| crystal | theory | remark | adsorption energy referenced to the isolated gas-phase atom (negative if bound) [eV] |
|---|---|---|---|
| lone copper adatom on bare cubic-phase TaN(100) with a distorted structure | RPBE | the same calculation in r2SCAN+rVV10 missed its lab check on metal adatoms; a soft, vacancy-free slab, unlike the real crystal | -1.767 |